Simulation summary

In2Al2AsBi3 [P3m1] by PET-MAD-S 1.6+D3(BJ) (machine-learned potential) (remark: without LO-TO splitting) -> top optical phonon 348 cm-1
Sr2TlTaO6 [Fm-3m] by HSE06 -> lowest optical phonon at the zone centre (negative if imaginary) -189.7 cm⁻¹
Sr4BaN2O2 [C2/m] by r2SCAN+D3(BJ) -> lowest optical phonon at the zone centre (negative if imaginary) 45.25 cm⁻¹
Au3Rb2KCs3Br3 [Cm], in the unit cell of Cs3KRb2Au3Cl3 by r²SCAN (remark: without LO-TO splitting) -> top optical phonon 119 cm-1